DFT results

At the r2SCAN level, monoclinic K₂CdTl₃ [Cm, #8] shows a states at the Fermi level per eV per atom of its element (Cd 4d) of 0.007, a states at the Fermi level per eV per atom of its element (Tl 6s) of 0.019 and a states at the Fermi level per eV per atom of its element (Tl 6p) of 0.61.
At the r²SCAN+rVV10 level, Sr2SbO2Te2 [C2/m] shows a states at the Fermi level per eV per atom of its element (Sr 4d) of 0.068, a states at the Fermi level per eV per atom of its element (Sb 5s) of 0.32, a states at the Fermi level per eV per atom of its element (Sb 5p) of 0.037, a states at the Fermi level per eV per atom of its element (O 2p) of 0.14, a states at the Fermi level per eV per atom of its element (Te 5s) of 0.009 and a states at the Fermi level per eV per atom of its element (Te 5p) of 0.23.